First-principles data

DFT-PBEsol predicts that the (10-10) surface of hcp Ag in P63/mmc (4.9 Å film) has a surface energy of 1.01 J/m². Experimentally, Ag (Fm-3m) has a mean surface energy of 1.14 J/m² (crystal-vapor).
TPSS gives the (100) surface of BiCuSeO in P4/nmm (9.7 Å film) (remark: doubtful: it includes the strain energy of another functional's geometry) a surface energy of 0.51 J/m².
MACE-MPA-0 (machine-learned potential) gives the (10-10) surface of VTaC2 in R-3m (3.5 Å film) a surface energy of 2.58 J/m².
PET-OMAD-S (machine-learned potential) gives the (001) face of cuprostibite (Cu₂Sb) (6.2 Å thick film) a surface energy of 0.49 J/m².
DFT (LDA) predicts that the (0001) face of quartz (SiO₂) in No. 152 (9.1 Å thick film) (remark: doubtful: it includes the strain energy of another functional's geometry) has a surface energy of 2.62 J/m². When SiO2 (quartz, P3121) is measured, the mean surface energy is 0.78 J/m² (powder).
PET-MAD-S 1.6 (machine-learned potential) gives the (010) CdAl₂SnSb₄ surface in No. 8 (6.7 Å thick film) a surface energy of 0.55 J/m².
SevenNet-l3i5 (machine-learned potential) gives the (100) LaAlO₃ surface in No. 140 (8.1 Å thick film) a surface energy of 1.19 J/m².
DFT-PBEsol predicts that the (001) Pd₄S surface in No. 114 (5.5 Å thick film) has a surface energy of 1.29 J/m².
revTPSS predicts that the (100) TiO₂-II surface (9.1 Å thick film) (remark: doubtful: it includes the strain energy of another functional's geometry) has a surface energy of 1.43 J/m². Measurements on TiO2 (rutile, P42/mnm) find a mean surface energy of 2.2 J/m² (calorimetry).
PET-OMAD-S (machine-learned potential) gives the (110) surface of InGaP2 in Pmn21 (7.1 Å film) a surface energy of 0.99 J/m².
DFT (r2SCAN) gives the (010) AuGa surface in No. 62 (5.6 Å thick film) (remark: doubtful: it includes the strain energy of another functional's geometry) a surface energy of 0.86 J/m².
MACE-MPA-0 (machine-learned potential) predicts that the (001) monoclinic ZnWO₄ surface (7.5 Å thick film) has a surface energy of 1.01 J/m².
PET-OMAD-S (machine-learned potential) predicts that the (100) Ni₂Si surface in No. 62 (7.4 Å thick film) has a surface energy of 2.06 J/m².
DFT (LDA) gives the (101) surface of TiSb2 in I4/mcm (8.7 Å film) (remark: doubtful: it includes the strain energy of another functional's geometry) a surface energy of 1.21 J/m².
LAK predicts that the (112̄0) RbAsF₆ surface in No. 148 (11.4 Å thick film) (remark: doubtful: it includes the strain energy of another functional's geometry) has a surface energy of 0.17 J/m².
DFT-PBE predicts that the (010) GeSiO₄ surface in No. 65 (6.1 Å thick film) (remark: doubtful: it includes the strain energy of another functional's geometry) has a surface energy of 0.66 J/m².